{"compound": "2×1-reconstructed Ge(001), otherwise Cl-terminated", "system": "reaction Br* + H* → HBr(g) (recombinative desorption) at the two atoms of one dimer (Ge-Br and Ge-H), 2.56 nm² cell", "method": "r2SCAN+rVV10", "zero-point energy correction to the activation energy [eV]": -0.06, "zero-point vibrational energy (ZPVE) correction to the reaction energy for forming the separated products [eV]": -0.07}
{"compound": "β-Si₃N₄(0001) surface with 6.0 NH₂ and 6.0 NH groups per nm²", "system": "etch step (*N)2(*NH)Si(NH2) + HCl(g) + H2O(g) → (*N)2(*NH)SiCl + H2O(g) + NH3(g) (HCl replacing NH2, with H2O as the proton's relay), 1.50 nm² cell", "method": "r2SCAN+rVV10", "remark": "the saddle covers only a later part of the step", "ZPVE correction to the activation barrier from the adsorbed state [eV]": -0.04, "ZPVE correction to the saddle-point energy relative to isolated reactants [eV]": 0.23}
{"compound": "hydroxylated (101) face of α-cristobalite (SiO₂) bearing 4.9 Q³ silanols per nm²", "system": "etch step (*NH)SiF2(CH3) + H2O(g) → *NH2 + SiF2(CH3)(OH)(g) (H2O breaking the last Si-N back bond), 1.63 nm² cell", "method": "r2SCAN+rVV10", "change in zero-point energy from the adsorbed reactant to the transition state [eV]": -0.11, "ΔE_ZPE of the transition state vs. separated reactants [eV]": 0.01, "ZPE correction to E_ads (before reaction) [eV]": 0.12, "zero-point contribution to ΔE_rxn from separated reactants to separated products [eV]": 0.06}
{"compound": "hydroxylated α-Al2O3(0001), with 15.3 bridging OH per nm²", "system": "reaction Cr(CO)6 → Cr(CO)5* + CO (neutral ligand's displacement), 1.37 nm² cell", "method": "r2SCAN+rVV10", "remark": "the saddle may be that of another motion", "difference in zero-point energy between the transition state and the adsorbed state [eV]": -0.07, "ΔE_ZPE of the TS with respect to the separated reactants [eV]": -0.05}